## aqueous Si-O scission with NH2O⁻ as the etching species (Si(OH)F2-OSiH3 cluster for SiO2), 3 additional explicit water molecules, 1 M etchant, associative pathway, not the lowest path found
ωB97M-V/C-PCM//B3LYP-D4 results
remark: this method missed its lab check
Gibbs energy barrier at 25 °C (largest rise from the reactants or any minimum reached first): 91.7 kJ/mol